Simulation summary

With HSE06 hybrid DFT, we obtain for AgCuF5Na (space group C2/c, monoclinic) a calculated least direct gap of 1.04 eV.